hybrid DFT (HSE06) run on zircon (ZrSiO4), La-F pair (LaZr–FO), most stable geometry for each charge state (remark: not checked against measurements) finished: defect relaxation volume for q = 0 = 17.1 Å^3, strain derivative of the formation energy in charge state 0 under tensile biaxial strain in the (001) plane = -288 meV/%, rate of change of the formation energy with uniaxial-stress tensile strain along [100], q = 0, lowest value over orientations = -150 meV/%, strain derivative of the defect formation energy for uniaxial stress along [100] (tensile strain positive), charge state 0, maximum over defect orientations = -125 meV/%
r2SCAN (VASP) run on Ag (space group Fm-3m), substitutional Sn solute on the Ag site at a coherent (111) twin boundary finished: relaxation volume Ω_rel in the bulk-like region distant from the fault = 0.8 Å^3
DFT (r2SCAN) run on 4H-SiC (space group P6_3mc), P-Cl pair (PSi–ClC), most stable geometry for each charge state (remark: not checked against measurements) finished: ΔV_rel (q = +2, EF = EV) = 10.9 Å^3, relaxation volume of the defect with charge +2, electron chemical potential at the CBM = 11.6 Å^3, gradient of formation energy against tensile biaxial strain, (001) plane, charge +2, p-type limit (EF at VBM) = -371 meV/%, lowest slope of formation energy vs. tensile strain among defect orientations, uniaxial stress along [100], charge +2, Fermi level at the valence band maximum = -169 meV/%, maximum strain derivative of the defect formation energy over orientations, uniaxial tension along [100], charge state +2, Fermi level at the VBM = -106 meV/%
DD-r2SCAN run on zinc blende GaAs, S-C pair (SAs–CAs), most stable geometry for each charge state finished: defect relaxation volume for q = 0 = -29.5 Å^3, biaxial strain coefficient of the defect formation energy ((001) plane, tensile positive), lowest value over all orientations, charge state 0 = 150 meV/%, biaxial strain coefficient of the defect formation energy ((001) plane, tensile positive), highest value over all orientations, charge state 0 = 162 meV/%, rate of change of the formation energy with uniaxial-stress tensile strain along [110], q = 0, lowest value over orientations = 66 meV/%, strain derivative of the defect formation energy for uniaxial stress along [110] (tensile strain positive), charge state 0, maximum over defect orientations = 84 meV/%
HSEsol run on wurtzite GaN, S-Cd pair (SN–CdGa), most stable geometry for each charge state (remark: not checked against measurements) finished: defect relaxation volume for q = 0 = 19.2 Å^3, strain derivative of the formation energy in charge state 0 under tensile biaxial strain in the (001) plane = -363 meV/%, rate of change of the formation energy with uniaxial-stress tensile strain along [100], q = 0, lowest value over orientations = -143 meV/%, strain derivative of the defect formation energy for uniaxial stress along [100] (tensile strain positive), charge state 0, maximum over defect orientations = -111 meV/%
hybrid DFT (HSE06) run on α-Al2O3 (space group R-3c), vanadium substitutional on Al, most stable geometry for each charge state (remark: not checked against measurements) finished: defect relaxation volume for q = 0 = 4.4 Å^3
DFT (r2SCAN) run on rutile GeO2, Sb-As pair (SbGe–AsGe), most stable geometry for each charge state (remark: the pair may not be bound; not checked against measurements) finished: ΔV_rel (q = +2, EF = EV) = 6.9 Å^3, relaxation volume of the defect with charge +2, electron chemical potential at the CBM = 23.4 Å^3, gradient of formation energy against tensile biaxial strain, (001) plane, charge +2, p-type limit (EF at VBM) = -123 meV/%, formation energy strain slope, uniaxial tension ∥ [100], q = +2, EF − E_VBM = 0 = -33 meV/%
DD-r2SCAN run on cubic InP (space group F-43m), Re substitutional on In (ReIn), most stable geometry for each charge state finished: ΔV_rel (q = +1, EF = EV) = -11.4 Å^3, relaxation volume of the defect with charge +1, electron chemical potential at the CBM = 2.7 Å^3, gradient of formation energy against tensile biaxial strain, (001) plane, charge +1, p-type limit (EF at VBM) = 46 meV/%, formation energy strain slope, uniaxial tension ∥ [110], q = +1, EF − E_VBM = 0 = 23 meV/%
DFT (r2SCAN) run on CoSi (space group P2_13), He bound to the Co vacancy, He coordinated by 7 Si and 6 Co (remark: rough, from a coarse k-mesh) finished: relaxation volume ΔV_rel = 1.1 Å^3
DFT (r2SCAN) run on bixbyite In2O3 (space group Ia-3), Zn on In's site next to Zr on In's site, in its lowest form at each charge (remark: not checked against measurements) finished: defect relaxation volume for q = 0 = -5.0 Å^3, biaxial strain coefficient of the defect formation energy ((001) plane, tensile positive), lowest value over all orientations, charge state 0 = 45 meV/%, biaxial strain coefficient of the defect formation energy ((001) plane, tensile positive), highest value over all orientations, charge state 0 = 64 meV/%, rate of change of the formation energy with uniaxial-stress tensile strain along [110], q = 0, lowest value over orientations = 14 meV/%, strain derivative of the defect formation energy for uniaxial stress along [110] (tensile strain positive), charge state 0, maximum over defect orientations = 30 meV/%
DFT (r2SCAN) run on zinc blende GaP (space group F-43m), Sn substitutional on P (SnP), most stable geometry for each charge state (remark: not checked against measurements) finished: ΔV_rel (q = -1, EF = EV) = 15.4 Å^3, relaxation volume of the defect with charge -1, electron chemical potential at the CBM = 18.5 Å^3, gradient of formation energy against tensile biaxial strain, (001) plane, charge -1, p-type limit (EF at VBM) = -97 meV/%, formation energy strain slope, uniaxial tension ∥ [110], q = -1, EF − E_VBM = 0 = -48 meV/%
hybrid DFT (HSE06) run on monoclinic HfO2 (space group P2_1/c), Ta interstitial defect (Ta_i), most stable geometry for each charge state (remark: not checked against measurements) finished: ΔV_rel (q = -1, EF = EV) = 14.1 Å^3, relaxation volume of the defect with charge -1, electron chemical potential at the CBM = 14.0 Å^3, gradient of formation energy against tensile biaxial strain, (001) plane, charge -1, p-type limit (EF at VBM) = -326 meV/%, formation energy strain slope, uniaxial tension ∥ [100], q = -1, EF − E_VBM = 0 = -180 meV/%